Relaxed structures from a DFT study of the reaction N2H4 → NHNH2* + H* (dissociative adsorption) on bare Al(111)

They can include metastable forms and reference structures, such as a clean host or a free molecule. Learned potentials proposed many of the starting structures, and made any amorphous part.

A slab (Al64H4N2), relaxed in r2SCAN+rVV10 with the first 32 atoms held:
70
Lattice="11.281 0 0 -5.6405 9.7696 0 0 0 22.5" pbc="T T F"
Al 0 1.628 6
Al 2.82 1.628 6
Al 5.641 1.628 6
Al 8.461 1.628 6
Al -1.41 4.071 6
Al 1.41 4.071 6
Al 4.23 4.071 6
Al 7.051 4.071 6
Al -2.82 6.513 6
Al 0 6.513 6
Al 2.82 6.513 6
Al 5.641 6.513 6
Al -4.23 8.956 6
Al -1.41 8.956 6
Al 1.41 8.956 6
Al 4.23 8.956 6
Al 1.41 0.814 8.303
Al 4.23 0.814 8.303
Al 7.051 0.814 8.303
Al 9.871 0.814 8.303
Al 0 3.257 8.303
Al 2.82 3.257 8.303
Al 5.64 3.257 8.303
Al 8.461 3.257 8.303
Al -1.41 5.699 8.303
Al 1.41 5.699 8.303
Al 4.23 5.699 8.303
Al 7.051 5.699 8.303
Al -2.82 8.141 8.303
Al 0 8.141 8.303
Al 2.82 8.141 8.303
Al 5.641 8.141 8.303
Al 2.82 0.017 10.595
Al 5.646 0 10.585
Al 8.461 0 10.586
Al 11.276 0 10.585
Al -1.411 2.448 10.589
Al 1.427 2.431 10.606
Al 4.213 2.431 10.606
Al 7.051 2.448 10.589
Al -2.82 4.885 10.591
Al -0.005 4.882 10.587
Al 2.82 4.888 10.583
Al 5.645 4.881 10.587
Al -4.227 7.322 10.584
Al -1.413 7.322 10.585
Al 1.41 7.327 10.586
Al 4.231 7.327 10.586
Al -0.014 1.624 12.889
Al 5.655 1.624 12.888
Al 8.461 1.629 12.905
Al -1.415 4.076 12.909
Al 1.408 4.085 12.878
Al 4.232 4.084 12.878
Al 7.056 4.076 12.909
Al -2.82 6.512 12.906
Al 0 6.515 12.905
Al 2.82 6.521 12.903
Al 5.64 6.515 12.905
Al -4.242 8.95 12.87
Al -1.398 8.95 12.871
Al 1.418 8.952 12.905
Al 4.223 8.952 12.906
Al 2.82 1.616 13.133
N 2.82 1.72 15.225
H 3.643 2.243 15.525
H 2.028 2.289 15.523
H 1.965 0.003 15.729
H -2.072 9.722 15.722
N 2.785 0.516 16.056

A slab (Al64H4N2), relaxed in r2SCAN+rVV10 with the first 32 atoms held:
70
Lattice="11.281 0 0 -5.6405 9.7696 0 0 0 22.5" pbc="T T F"
Al 0 1.628 6
Al 2.82 1.628 6
Al 5.641 1.628 6
Al 8.461 1.628 6
Al -1.41 4.071 6
Al 1.41 4.071 6
Al 4.23 4.071 6
Al 7.051 4.071 6
Al -2.82 6.513 6
Al 0 6.513 6
Al 2.82 6.513 6
Al 5.641 6.513 6
Al -4.23 8.956 6
Al -1.41 8.956 6
Al 1.41 8.956 6
Al 4.23 8.956 6
Al 1.41 0.814 8.303
Al 4.23 0.814 8.303
Al 7.051 0.814 8.303
Al 9.871 0.814 8.303
Al 0 3.257 8.303
Al 2.82 3.257 8.303
Al 5.64 3.257 8.303
Al 8.461 3.257 8.303
Al -1.41 5.699 8.303
Al 1.41 5.699 8.303
Al 4.23 5.699 8.303
Al 7.051 5.699 8.303
Al -2.82 8.141 8.303
Al 0 8.141 8.303
Al 2.82 8.141 8.303
Al 5.641 8.141 8.303
Al 2.821 0.016 10.594
Al 5.646 -0.001 10.584
Al 8.46 0 10.585
Al 11.277 -0.001 10.579
Al -1.411 2.449 10.588
Al 1.427 2.433 10.601
Al 4.213 2.43 10.605
Al 7.052 2.449 10.589
Al -2.82 4.885 10.592
Al -0.005 4.883 10.587
Al 2.821 4.888 10.584
Al 5.646 4.881 10.588
Al -4.226 7.322 10.585
Al -1.413 7.322 10.588
Al 1.41 7.327 10.586
Al 4.231 7.326 10.585
Al -0.014 1.626 12.881
Al 5.657 1.624 12.883
Al 8.462 1.63 12.904
Al -1.415 4.077 12.91
Al 1.407 4.084 12.879
Al 4.231 4.081 12.881
Al 7.055 4.076 12.911
Al -2.82 6.513 12.909
Al 0.001 6.515 12.907
Al 2.82 6.52 12.904
Al 5.64 6.513 12.902
Al -4.242 8.95 12.874
Al -1.396 8.952 12.874
Al 1.419 8.952 12.905
Al 4.224 8.953 12.9
Al 2.811 1.611 13.127
N 2.864 1.733 15.236
H 3.75 2.204 15.43
H -2.535 9.539 15.435
H 2.115 2.367 15.507
N 2.704 0.519 15.999
H 3.252 0.589 16.851

A slab (Al64H4N2), relaxed in r2SCAN+rVV10 with the first 32 atoms held:
70
Lattice="11.281 0 0 -5.6405 9.7696 0 0 0 22.5" pbc="T T F"
Al 0 1.628 6
Al 2.82 1.628 6
Al 5.641 1.628 6
Al 8.461 1.628 6
Al -1.41 4.071 6
Al 1.41 4.071 6
Al 4.23 4.071 6
Al 7.051 4.071 6
Al -2.82 6.513 6
Al 0 6.513 6
Al 2.82 6.513 6
Al 5.641 6.513 6
Al -4.23 8.956 6
Al -1.41 8.956 6
Al 1.41 8.956 6
Al 4.23 8.956 6
Al 1.41 0.814 8.303
Al 4.23 0.814 8.303
Al 7.051 0.814 8.303
Al 9.871 0.814 8.303
Al 0 3.257 8.303
Al 2.82 3.257 8.303
Al 5.64 3.257 8.303
Al 8.461 3.257 8.303
Al -1.41 5.699 8.303
Al 1.41 5.699 8.303
Al 4.23 5.699 8.303
Al 7.051 5.699 8.303
Al -2.82 8.141 8.303
Al 0 8.141 8.303
Al 2.82 8.141 8.303
Al 5.641 8.141 8.303
Al 0.007 0.005 10.597
Al -1.401 2.429 10.582
Al 4.24 2.443 10.58
Al 7.054 2.443 10.589
Al 1.395 2.454 10.608
Al 0.011 4.891 10.575
Al 2.814 4.876 10.599
Al 5.637 4.888 10.596
Al 8.446 4.891 10.578
Al -1.411 7.327 10.588
Al 1.416 7.328 10.601
Al 4.237 7.323 10.598
Al 7.046 7.324 10.595
Al -2.818 9.76 10.579
Al 0.009 9.765 10.588
Al 2.824 9.765 10.6
Al 2.869 1.592 12.833
Al -1.448 4.1 12.814
Al 5.661 1.619 12.911
Al 8.463 1.627 12.903
Al 4.228 4.061 12.906
Al 7.034 4.074 12.91
Al -2.834 6.521 12.907
Al -0.004 6.522 12.909
Al 2.816 6.503 12.927
Al 5.634 6.512 12.916
Al -4.22 8.947 12.91
Al -1.392 8.943 12.908
Al 1.419 8.953 12.921
Al 4.24 8.961 12.927
Al 0.016 1.609 12.997
Al 1.386 4.092 12.995
N 0.209 2.289 15.11
N 1.167 3.382 15.129
H -0.717 2.692 15.265
H 2.09 2.976 15.286
H 0.404 1.614 15.85
H 0.959 4.039 15.88

A slab (Al64H4N2), relaxed in r2SCAN+rVV10 with the first 32 atoms held:
70
Lattice="11.281 0 0 -5.6405 9.7696 0 0 0 22.5" pbc="T T F"
Al 0 1.628 6
Al 2.82 1.628 6
Al 5.64 1.628 6
Al 8.461 1.628 6
Al -1.41 4.071 6
Al 1.41 4.071 6
Al 4.23 4.071 6
Al 7.051 4.071 6
Al -2.82 6.513 6
Al 0 6.513 6
Al 2.82 6.513 6
Al 5.64 6.513 6
Al -4.23 8.956 6
Al -1.41 8.956 6
Al 1.41 8.956 6
Al 4.23 8.956 6
Al 1.41 0.814 8.303
Al 4.23 0.814 8.303
Al 7.051 0.814 8.303
Al 9.871 0.814 8.303
Al 0 3.257 8.303
Al 2.82 3.257 8.303
Al 5.64 3.257 8.303
Al 8.461 3.257 8.303
Al -1.41 5.699 8.303
Al 1.41 5.699 8.303
Al 4.23 5.699 8.303
Al 7.051 5.699 8.303
Al -2.82 8.141 8.303
Al 0 8.141 8.303
Al 2.82 8.141 8.303
Al 5.64 8.141 8.303
Al 2.82 0.019 10.604
Al 8.46 0.002 10.588
Al -1.408 2.448 10.589
Al 1.429 2.433 10.605
Al 4.214 2.435 10.595
Al 7.055 2.45 10.582
Al -2.82 4.885 10.591
Al -0.005 4.884 10.588
Al 2.819 4.89 10.585
Al 5.644 4.884 10.589
Al -4.226 7.323 10.586
Al -1.415 7.324 10.589
Al 1.409 7.329 10.587
Al 4.23 7.328 10.586
Al 0.002 9.766 10.583
Al 5.637 9.768 10.584
Al -0.003 1.623 12.886
Al 5.651 1.624 12.86
Al 8.463 1.628 12.905
Al -1.413 4.071 12.908
Al 1.409 4.087 12.884
Al 4.227 4.082 12.883
Al 7.053 4.069 12.906
Al -2.822 6.502 12.907
Al -0.001 6.515 12.905
Al 2.819 6.525 12.904
Al 5.638 6.511 12.904
Al -4.241 8.941 12.876
Al -1.404 8.945 12.888
Al 1.414 8.954 12.908
Al 4.223 8.953 12.905
Al 2.833 1.626 13.133
N 2.765 1.594 15.227
H 2.367 0.704 15.528
H 2.1 2.299 15.545
H 4.617 1.069 15.695
H 4.378 2.655 15.681
N 3.972 1.786 16.032

A slab (Al64H4N2), relaxed in r2SCAN+rVV10 with the first 32 atoms held:
70
Lattice="11.281 0 0 -5.6405 9.7696 0 0 0 22.5" pbc="T T F"
Al 0 1.628 6
Al 2.82 1.628 6
Al 5.641 1.628 6
Al 8.461 1.628 6
Al -1.41 4.071 6
Al 1.41 4.071 6
Al 4.23 4.071 6
Al 7.051 4.071 6
Al -2.82 6.513 6
Al 0 6.513 6
Al 2.82 6.513 6
Al 5.641 6.513 6
Al -4.23 8.956 6
Al -1.41 8.956 6
Al 1.41 8.956 6
Al 4.23 8.956 6
Al 1.41 0.814 8.303
Al 4.23 0.814 8.303
Al 7.051 0.814 8.303
Al 9.871 0.814 8.303
Al 0 3.257 8.303
Al 2.82 3.257 8.303
Al 5.64 3.257 8.303
Al 8.461 3.257 8.303
Al -1.41 5.699 8.303
Al 1.41 5.699 8.303
Al 4.23 5.699 8.303
Al 7.051 5.699 8.303
Al -2.82 8.141 8.303
Al 0 8.141 8.303
Al 2.82 8.141 8.303
Al 5.641 8.141 8.303
Al 1.413 2.439 10.632
Al 4.193 2.438 10.607
Al 7.023 2.433 10.586
Al 9.851 2.424 10.564
Al 0.007 4.884 10.629
Al 5.643 4.891 10.565
Al 8.443 4.881 10.572
Al -4.227 7.332 10.587
Al -1.411 7.324 10.579
Al 1.413 7.291 10.644
Al 4.239 7.33 10.558
Al -2.828 9.763 10.59
Al -0.028 9.763 10.607
Al 2.799 9.757 10.583
Al 5.636 9.761 10.581
Al 2.782 4.882 10.661
Al -1.485 4.013 12.835
Al 4.334 4.128 12.819
Al -0.072 1.599 12.873
Al 5.594 1.633 12.926
Al 8.405 1.609 12.902
Al 7.064 4.073 12.898
Al -2.808 6.513 12.909
Al -0.066 6.515 12.94
Al 5.723 6.548 12.9
Al 3.013 6.593 12.919
Al -1.425 8.945 12.935
Al -4.22 8.976 12.913
Al 1.382 8.964 12.885
Al 4.239 8.987 12.898
Al 2.79 1.603 12.969
Al 1.339 3.973 13.002
H 2.366 2.937 14.107
N 0.983 5.459 14.337
N 2.198 6.142 14.769
H 0.438 5.171 15.152
H 2.779 5.516 15.327
H 1.965 6.974 15.313

A slab (Al64H4N2), relaxed in r2SCAN+rVV10 with the first 32 atoms held:
70
Lattice="11.281 0 0 -5.6405 9.7696 0 0 0 22.5" pbc="T T F"
Al 0 1.628 6
Al 2.82 1.628 6
Al 5.641 1.628 6
Al 8.461 1.628 6
Al -1.41 4.071 6
Al 1.41 4.071 6
Al 4.23 4.071 6
Al 7.051 4.071 6
Al -2.82 6.513 6
Al 0 6.513 6
Al 2.82 6.513 6
Al 5.641 6.513 6
Al -4.23 8.956 6
Al -1.41 8.956 6
Al 1.41 8.956 6
Al 4.23 8.956 6
Al 1.41 0.814 8.303
Al 4.23 0.814 8.303
Al 7.051 0.814 8.303
Al 9.871 0.814 8.303
Al 0 3.257 8.303
Al 2.82 3.257 8.303
Al 5.64 3.257 8.303
Al 8.461 3.257 8.303
Al -1.41 5.699 8.303
Al 1.41 5.699 8.303
Al 4.23 5.699 8.303
Al 7.051 5.699 8.303
Al -2.82 8.141 8.303
Al 0 8.141 8.303
Al 2.82 8.141 8.303
Al 5.641 8.141 8.303
Al 2.807 0.002 10.568
Al 1.414 2.435 10.628
Al 4.213 2.434 10.604
Al 7.045 2.437 10.609
Al 9.86 2.438 10.581
Al -2.818 4.88 10.602
Al -0.005 4.888 10.574
Al 2.828 4.864 10.581
Al 5.666 4.879 10.579
Al -4.226 7.329 10.587
Al -1.396 7.319 10.582
Al 4.233 7.307 10.572
Al 0.003 9.758 10.592
Al 2.8 9.763 10.574
Al 5.64 9.767 10.577
Al 1.422 7.309 10.713
Al 4.209 8.949 12.85
Al -1.498 8.997 12.829
Al -0.062 1.607 12.871
Al 2.779 1.622 12.938
Al 5.619 1.622 12.931
Al 8.432 1.612 12.926
Al -1.396 4.071 12.931
Al 1.375 4.056 12.894
Al 4.367 4.091 12.859
Al 7.109 4.07 12.92
Al 2.949 6.408 12.948
Al -2.792 6.524 12.917
Al 5.709 6.533 12.904
Al -4.261 8.975 12.907
Al -0.022 6.509 12.985
Al 1.385 8.972 12.982
H 2.422 3.03 14.005
N 0.969 7.583 14.428
N 2.183 6.885 14.846
H 0.439 7.888 15.247
H 1.946 6.065 15.406
H 2.786 7.509 15.383

A slab (Al64H4N2), relaxed in r2SCAN+rVV10 with the first 32 atoms held:
70
Lattice="11.281 0 0 -5.6405 9.7696 0 0 0 22.5" pbc="T T F"
Al 0 1.628 6
Al 2.82 1.628 6
Al 5.64 1.628 6
Al 8.461 1.628 6
Al -1.41 4.071 6
Al 1.41 4.071 6
Al 4.23 4.071 6
Al 7.051 4.071 6
Al -2.82 6.513 6
Al 0 6.513 6
Al 2.82 6.513 6
Al 5.64 6.513 6
Al -4.23 8.956 6
Al -1.41 8.956 6
Al 1.41 8.956 6
Al 4.23 8.956 6
Al 1.41 0.814 8.303
Al 4.23 0.814 8.303
Al 7.051 0.814 8.303
Al 9.871 0.814 8.303
Al 0 3.257 8.303
Al 2.82 3.257 8.303
Al 5.64 3.257 8.303
Al 8.461 3.257 8.303
Al -1.41 5.699 8.303
Al 1.41 5.699 8.303
Al 4.23 5.699 8.303
Al 7.051 5.699 8.303
Al -2.82 8.141 8.303
Al 0 8.141 8.303
Al 2.82 8.141 8.303
Al 5.64 8.141 8.303
Al 2.821 0.018 10.599
Al 11.279 -0.001 10.581
Al -1.405 2.446 10.599
Al 1.439 2.438 10.613
Al 4.216 2.431 10.602
Al 7.068 2.435 10.593
Al -2.81 4.887 10.588
Al 0.014 4.876 10.579
Al 5.655 4.87 10.564
Al -4.217 7.327 10.58
Al -1.423 7.328 10.566
Al 1.422 7.314 10.583
Al 4.224 7.327 10.575
Al 0.003 9.76 10.578
Al 2.823 9.762 10.599
Al 2.84 4.876 10.691
Al -0.088 6.562 12.819
Al -0.021 1.632 12.892
Al 5.675 1.59 12.882
Al 8.469 1.616 12.911
Al 4.38 4.02 12.914
Al -1.41 4.079 12.919
Al 1.357 4.092 12.939
Al 7.105 4.064 12.906
Al -2.849 6.519 12.896
Al 5.638 6.526 12.85
Al 1.414 8.932 12.916
Al 4.214 8.938 12.921
Al -4.259 8.954 12.88
Al -1.419 8.965 12.873
Al 2.802 6.53 12.976
Al 2.797 1.584 13.142
N 2.366 5.112 14.395
H 2.788 1.813 14.776
N 3.57 4.388 14.789
H 3.32 3.497 15.237
H 1.838 5.391 15.224
H 4.152 4.96 15.399
